Computed values

r²SCAN+SOC run on In4SbSe3 (space group I4/mmm, No. 139), neutral Sb-on-Se antisite defect (Sb_Se) (site 2 of 2), 32-site supercell finished: DOS within ~0.4 eV of EF = 0.302 states/eV per atom
rev-vdW-DF2 run on rhombohedral CrCl3 (space group R-3), sheet, 2 layers finished: cleaving energy = 0.2 J m-2
LDA run on As4Ba3Si2 (space group C2/c, No. 15) (remark: doubtful: it includes the strain energy of another functional's geometry) finished: formation energy per atom = -0.9 eV per atom
r²SCAN+SOC run on Se5Y6Zn (space group C2/m, No. 12) finished: DOS within ~0.4 eV of EF = 0.345 states/eV per atom
r2SCAN run on AuPdZr4 (space group P4/mmm, No. 123), neutral Au-on-Pd antisite defect (Au_Pd), 24-site supercell finished: mean outward relaxation of the nearest neighbours around the defect = 0.030 Å, maximum host-atom displacement = 0.032 Å
mTASK run on La2Pd3Zn6 (space group P-62m, No. 189) finished: DOS within ~0.4 eV of EF = 0.421 states/eV per atom
PBEsol run on Ge2InN8Y3Zn2 (space group C2, No. 5) finished: threshold energy for strong absorption (10 per micrometer) = 2.811 eV, reflectance at 589 nm = 25.08 %, real refractive index (589 nm) = 2.993, k (589 nm) = 0.190, real refractive index (193 nm) = 2.145, k (193 nm) = 1.815
r2SCAN run on Cd2Te3Zn (space group P1, No. 1), As atom occupying a Te lattice site (As_Te) (site 6 of 6), 1 out of 12 finished: cell parameter a = 4.475 Å, lattice parameter b = 7.843 Å, length of lattice vector c = 11.90 Å, mean distance between the dopant and its 4 nearest neighbours = 2.552 Å, change in cell volume per atom = -2.167 %
HSE06 run on KMgSbCl6 (space group P312), (11-20) surface, 10.0 Å film finished: computed Eg^dir = 4.248 eV
r2SCAN run on Ni6PtZn2 (space group C2/m, No. 12) finished: computed bandgap = 0.0 eV
LDA run on Ti2TeSe6 (space group C2/m), sheet, 1 layer (remark: doubtful: it includes the strain energy of another functional's geometry) finished: formation energy per atom = -0.7 eV per atom
HSE06 run on W3Al8, (100) film, about 13 Å thick ({320} on the underlying tetragonal axes), with Co for the outermost Al finished: computed bandgap = 0.0 eV
r2SCAN run on Zr4Bi3 (space group I-43d), Sn substituting for Bi, 1 in 12 finished: substitution energy E_sub = -0.4 eV
PBEsol run on FeGaPt2(1 0 0) surface (space group I4/mmm, No. 139), film 7.8 angstroms in thickness finished: electron work function = 4.9 eV
HSE12s run on CaCu2Sb2Sr3 (space group P-4m2, No. 115) (remark: doubtful: it includes the strain energy of another functional's geometry) finished: formation energy referenced to the Fm-3m phases of Sr2CuSb and Ca2CuSb = 7.768 meV atom⁻¹
HSE06 run on Cu2LaP2(11-20) surface (space group P-3m1, No. 164), film 7.9 angstroms in thickness finished: computed bandgap = 0.0 eV